crystal & symmetry & lab value & theory & result \\
\hline
Li$_{3}$AlF$_{6}$ & R3 & - & r²SCAN & density 2.93 g/cm³; cohesive energy 4.83 eV/atom \\
Bi$_{2}$SnTe$_{4}$ & R$\bar{3}$m & density = 7.49 g/cm³ (trigonal, calculated from lattice parameters) & r²SCAN+rVV10 & density 7.29 g/cm³; energy above competing phases 0 meV/atom; cohesive energy 2.93 eV/atom \\
Mg$_{2}$NbN$_{3}$ & C2/c & - & r²SCAN & density 4.91 g/cm³; energy above competing phases 32 meV/atom; cohesive energy 5.25 eV/atom \\
EuAu2 & Imma & - & GGA-PBE & density 12.55 g/cm³; energy above competing phases -91 meV/atom; cohesive energy 3.45 eV/atom; states at Fermi level 0.52 per eV per atom \\
LiFeO2 & P41212 & LiFeO2 (cubic, Fm-3m): density = 4.368 g/cm³ (single crystal) & r²SCAN+U & density 3.42 g/cm³ \\
SbF$_{3}$ & R$\bar{3}$ & SbF3 (Ama2): density = 4.38 g/cm³ (288 to 298 K) & r²SCAN+D4 & density 4.38 g/cm³; energy above competing phases 36 meV/atom \\
UO$_{2}$Br$_{2}$ & Pnma & - & r²SCAN & density 6.05 g/cm³; energy above competing phases -13 meV/atom; cohesive energy 5.14 eV/atom \\
Cs2NaFe3O6 & C2 & - & r²SCAN & density 4.49 g/cm³; cohesive energy 4.54 eV/atom \\